r²SCAN ΔSCF run on low-density a-InGaZnO4 (ρ = 5.24 g/cm³), O atom (neighbours Ga at 1.87 Å (which has 4 O), Zn at 2.02 Å (3 O), In at 2.06 Å (4 O); 2.64 Å from the defect) at an O vacancy holding one H (charge +1; as H on metal; the missing O was bonded to 2 Ga and 1 Zn; nearest metals Ga at 1.7 Å, Zn at 1.8 Å, Ga at 2.8 Å, Zn at 3.4 Å and Ga at 3.7 Å) (remark: not checked against measurements; a learned potential made the glass; the structure isn't a minimum in HSE06; includes a lasting rearrangement of the glass; without the cell's charged background, about 0.2 eV higher per unit of positive charge) finished: O 1s binding energy relative to the average for oxygen in the defect-free film = 1.01 eV
TASK on r²SCAN geometries run on InP (F-43m) with Mg on 1.56% of the In sites (3.1×10²⁰ cm⁻³), periodic array of neutral dopants, at the undoped r2SCAN+rVV10 lattice, no spin-orbit coupling (remark: not checked against measurements) finished: folding-corrected band slope dE/dk at the Fermi surface relative to the undoped band's = 0.97, band-unfolding weight on the Fermi surface = 98 %, Mg band character at EF = 0.2 %, Fermi-surface band character from the original atom on the dopant site, before substitution = 0.4 %
r²SCAN ΔSCF on r²SCAN+rVV10 geometries run on hydroxylated α-cristobalite SiO2(101) (single silanols, 4.9 OH/nm²), C atom (in a molecule with no bond to the surface; bonded to H and 2 C; one of 5 alike) of intact adsorbed aniline, 0.61 nm⁻² coverage (remark: not checked against measurements) finished: core-level C 1s binding-energy shift (relative to C bonded to H and 2 C in gaseous aniline, 1.39 and 1.39 Å from its heavy neighbours) = 0.15 eV, initial-state part of the C 1s shift (relative to C bonded to H and 2 C in gaseous aniline, 1.39 and 1.39 Å from its heavy neighbours) = 0.81 eV, final-state (screening) part of the C 1s shift (relative to C bonded to H and 2 C in gaseous aniline, 1.39 and 1.39 Å from its heavy neighbours) = -0.66 eV
PBEsol ΔSCF on r²SCAN+rVV10 geometries run on bare m-HfO2(-111) surface, surface Hf atom (bonded to 6 O, and to F of the adsorbate; 1.0 Å below the adsorbate-free surface's top heavy atom; one of 3 alike) beside reacted NF3 (split into NO (with O from the slab, with no bond to the surface) and 3 × F (on Hf)), 0.76 nm⁻² coverage (remark: its lab check passed, but had no case like this; its calibration, in a metal, may not carry over; other products may be lower; less sure for a transition metal in a compound) finished: Hf 4f7/2 binding energy (referenced to the vacuum level of the adsorbate-free surface, calibrated to one measured line) = 21.40 eV
r²SCAN+rVV10 run on a free-standing (100) film of 6 cation layers cut from polar orthorhombic (Pca21) ZrO2, polar axis c, with 1 HF taken up on each face per 26 Å² cell (remark: not checked against measurements) finished: γ_surf (mean of both faces, relative to the crystal and free HF at 0 K) = 0.22 J/m^2, relative energy (references: bulk monoclinic P21/c and free HF, 0 K) = 93.8 meV per cation, E(parent bulk) − E(monoclinic P21/c bulk) = 34.8 meV per cation, binding energy per adsorbed HF relative to the pristine film (negative for favorable binding) = -2.482 eV
r2SCAN run on Mo self-diffusion along the Σ19 (116)[1-10] symmetric tilt grain boundary in bcc Mo (remark: this method missed its lab check) finished: Mo monovacancy formation energy = 1.06 eV, formation energy of the Mo self-interstitial atom (SIA) = 0.41 eV
RPBE//r²SCAN+rVV10 run on fluorinated β-Ga2O3(010) with 11.6×10¹⁴ F/cm², ligand transfer F* + GaCl3 → Cl* + GaFCl2, which hands Cl to a top Ga atom (originally bonded to 3 F and 2 O), periodic surface cell, 1.37 nm² in area (remark: not checked against measurements; the ligand ends on another atom; the surface is metastable, as it has a lower form) finished: ΔE (separated reactants → separated products) = 0.12 eV, desorption energy of the gaseous reaction product = 0.24 eV
r2SCAN run on ScAl7N8 [Cm], Mg on Al's site, an ordered alloy, on the 2a site with 4 N neighbours at a mean 1.91 Å finished: unpaired-spin count for q = 0 = 1, unpaired-spin count for q = -1 = 0.0